compound & space group & system & functional & remark & surface energy γ [J m-2] \\
\hline
C54 titanium disilicide (110) surface & Fddd, no. 70 & d$_{slab}$ = 4.1 Å & PET-OMat-S (machine-learned potential) & - & 1.97 \\
Ag$_2$S$_3$ (100) surface & Fdd2, no. 43 & d$_{slab}$ = 15.0 Å & r2SCAN & - & 0.49 \\
YScIr (10$\bar{1}$0) surface & P$\bar{6}$2m, no. 189 & d$_{slab}$ = 12.2 Å & MACE-MPA-0 (machine-learned potential) & - & 1.08 \\
ScNiAl$_2$ (001) surface & Cmcm, no. 63 & d$_{slab}$ = 13.3 Å & GAM & doubtful: it includes the strain energy of another functional's geometry & 2.54 \\
NiAuSnBi (11$\bar{2}$0) surface & P3m1, no. 156 & d$_{slab}$ = 8.4 Å & r2SCAN & - & 0.78 \\
Zr2InN & R-3m & (11-20) surface, 4.9 Å film & HSE12s & doubtful: it includes the strain energy of another functional's geometry & 1.67 \\
Zr$_6$AuAg (100) surface & I4/mmm, no. 139 & d$_{slab}$ = 11.2 Å & r2SCAN+D3(BJ) & doubtful: it includes the strain energy of another functional's geometry & 2.00 \\
Ba2SrCa & P4mm & (110) surface, 10.1 Å film & r2SCAN+D3(BJ)-ATM+SOC & doubtful: it includes the strain energy of another functional's geometry & 0.41 \\